First-principles data

Calculations on the (110) surface of GaAgMgCa (F-43m, no. 216) (12.2 Å film) with HSEsol yield a theoretical electronic band gap of 0.00 eV.

Calculations on SnPb4Se5 (Immm, no. 71) with PET-OMat-S (machine-learned potential) yield an incompressibility of 43 GPa.

Calculations on a sheet of Cu2MoSe4 (P-42m) (2 layers) with DFT-HSE06 yield a theoretical min. direct gap of 1.837 eV.

With LAK, we obtain for LaK2O6At (Fm-3m, no. 225) (remark: doubtful) a hole effective mass (harmonic mean over directions) of 2.255 m0.

With DFT-PBEsol, we obtain for AlB2 (P6/mmm) a mean density of states in a window of roughly ±0.4 eV centred on E_F of 0.127 states/eV per atom.

Calculations on GaAlCuLiSe4 (I-4, no. 82) with DFT-r2SCAN (remark: doubtful) yield a hole effective mass (harmonic mean over directions) of 0.623 m0.

With HSE06+D3(BJ), we obtain for a neutral vacant S site (site 4 of 6) in WTa3S6Te2 (P1, no. 1) (24-atom cell) a mean density of states in a window of roughly ±0.4 eV centred on E_F of 0.371 states/eV per atom.

With DFT-r2SCAN, we obtain for the (100) surface of SnAu (Pnma, no. 62) (17.3 Å film) a theoretical electronic band gap of 0.00 eV. Experimentally, bulk SnAu (B8_1, P63/mmc) has a band gap of 0 eV (a metal, no gap).

Calculations on Ga4YLaCa2Si2Ge2 (C2/m, no. 12) with MACE-MPA-0 (machine-learned potential) yield a v_t (polycrystal) of 2.842 km s⁻¹ and a θ_D from the mean sound velocity of 332.5 K.

With DFT-HSE06, we obtain for the (101) surface of AlRu5Ti4 (P4/mmm, no. 123) (8.9 Å film) a mean density of states in a window of roughly ±0.2 eV centred on E_F of 0.283 states/eV per atom.

With DFT-PBEsol, we obtain for a neutral vacant Al site in AlZn (P4/nmm, no. 129) (32-atom cell, Zn-rich) a formation energy of 0.65 eV.

Calculations on Mn at the Ru position in ruthenium triiodide (RuI3) (P63/mcm, no. 193) (1 in 6) with DFT (LDA) yield a mean density of states in a window of roughly ±0.4 eV centred on E_F of 0.895 states/eV per atom, a spin polarization P close to the Fermi level of 16.09 %, a total spin magnetic moment of the cell of 1.69 Bohr magnetons and a highest spin magnetic moment among all atomic sites of 3.878 Bohr magnetons.

Calculations on the (100) surface of Al2Ga3InP6 (C2, no. 5) (11.7 Å film) with DFT-PBEsol yield an ionization potential (IP) of 5.46 eV.

With DFT-r2SCAN, we obtain for Au substituting for Ru (14-fold site) in CaNb2Ru3 (P4/mmm) (1 in 12) a cell length a of 3.213 Å, a cell parameter along the c axis of 10.17 Å, a doped-site bond distance d_avg, averaged over the 14 nearest neighbours of 2.958 Å and a change in average atomic volume of 1.560 %.

With vdW-DF3-opt1, we obtain for a neutral vacant Nb site (site 3 of 5) in ordered NbAs0.375P0.625 (Cmm2, no. 35) (32-atom cell) a mean density of states in a window of roughly ±0.4 eV centred on E_F of 0.454 states/eV per atom.

With DFT-r2SCAN, we obtain for PtMg2SrSi (I4mm, no. 107) a mean density of states in a window of roughly ±0.2 eV centred on E_F of 0.364 states/eV per atom.